First-principles data

When the Cr3Mo (0 0 1) surface in Cmcm (spin-restricted) is calculated with DFT (LDA), the surface energy per unit area is 3.42 J/m².

When monoclinic VInO4 in C2/m is calculated with DFT-HSE06, the enthalpy of formation is -2.11 eV atom⁻¹.

We ran DFT-HSE06 on Ga2MgTe4 in I-4 and found that its net spin moment is 0.00 μ_B/atom.

When the (100) surface of LiYB12 in Fm-3m is calculated with DFT-r2SCAN, the electron work function is 4.43 eV.

We ran DFT-r2SCAN on pyrochlore Hf2La2O7 in Fd-3m and found that its G is 95 GPa and its Young's modulus is 241 GPa.

When Fe3Ta2Ge in P6_3/mmc is calculated with DFT-PBEsol, the phonon-limited current spin polarization P, maximized over direction is 0.00 %, the magnitude of the average transport spin polarization (electron–phonon scattering only) is 0.00 % and the phonon-limited resistivity along the most conductive direction at 300 K is 138.84 μΩ cm.

When Pt2YSi2 in I4/mmm is calculated with r2SCAN+rVV10, the enthalpy of formation is -1.09 eV atom⁻¹.

When Sc5Se6 in C2/m is calculated with DFT-r2SCAN, the enthalpy of formation is -1.92 eV atom⁻¹.

We ran DFT-r2SCAN on the Ti2Ca3O7 (1 1 0) surface in Cmc2_1 and found that its surface energy per unit area is 1.08 J/m².

We ran Boltzmann equation in the hybrid HSE06 on murdochite-type Ni6MnO8 in Fm-3m (remark: without scattering by spins) and found that its ratio of maximum to minimum directional lattice thermal conductivity at 300 K from the Boltzmann transport equation with HSE06 is 1.00, its lowest directional lattice thermal conductivity at 300 K from the Boltzmann transport equation with HSE06 is 14.75 W/(m K) and its average lattice thermal conductivity at 300 K (HSE06) is 14.75 W/(m K).

When ZnSc4 in I4/mmm is calculated with DFT-r2SCAN (remark: the magnetic order is undecided), the net spin moment is 0.55 μ_B/atom.

When InCdAsS in P3m1 is calculated with r2SCAN+rVV10, the net spin moment is 0.00 μ_B/atom.

We ran DFT-r2SCAN on ordered Hf0.25Zr0.75N in R-3m and found that its enthalpy of formation is -1.93 eV atom⁻¹.

We ran DFT-r2SCAN on CuCsSe2 in P2_1/c and found that its volume per atom is 29.0 Å3/atom.

When Bi3Ga4As in P-43m is calculated with Meep, on r2SCAN+rVV10, the wire-grid polarizer extinction ratio at 193 nm is 10.9 dB and the wire-grid transmittance T at λ = 193 nm is 29 %.

We ran Boltzmann equation in the hybrid HSE06 on Zn2Na2O3 in P4_32_12 (temperature: 300) and found that its direction-averaged lattice thermal conductivity κ_lat at 300 K from the HSE06 phonon BTE is 4.08 W/(m K), its lowest directional lattice thermal conductivity at 300 K from the Boltzmann transport equation with HSE06 is 4.00 W/(m K), its ratio of maximum to minimum directional lattice thermal conductivity at 300 K from the Boltzmann transport equation with HSE06 is 1.03, its average phonon linewidth as a percentage of frequency at 300 K from a BTE calculation at the HSE06 level is 3.30 % and its wave-like tunneling fraction of κL at 300 K from the Boltzmann transport equation with HSE06 is 16.00 %.

When Ag2GeS3 in Cmc2_1 is calculated with Boltzmann equation in r2SCAN, the ⟨Γ/ω⟩ (phonon BTE, r2SCAN, 300 K) is 10.82 %.

When Ga3Co3V2 in Immm is calculated with DFT (LDA), the volume per atom is 11.4 Å3/atom.

We ran Meep, on r2SCAN on Au5Cr in Cmmm and found that its wire-grid polarizer extinction ratio at 365 nm is 21.5 dB and its wire-grid transmittance T at λ = 365 nm is 64 %.

When Ti5Ge2C3 in R-3m is calculated with phonons alone in PBEsol, at 300 K, the electron λ_mfp(300 K) is 12.1 nm.

When Ga2Sr3O6 in I4/mmm is calculated with r2SCAN, of the electrons alone, at long wavelengths, the n_max − n_min is 0.080 and the index of refraction (n) is 1.949.

When the SbTeSe3 (1 0 -1) surface in P2_1/m is calculated with r2SCAN+rVV10 (remark: perhaps lowered by a distortion), the surface energy per unit area is 0.21 J/m².

When Zn2Au in I4/mmm is calculated with DFT-r2SCAN, the bulk modulus B is 112 GPa.

We ran rev-vdW-DF2 on SnZrSe4 in Imm2 and found that its enthalpy of formation is -0.85 eV atom⁻¹.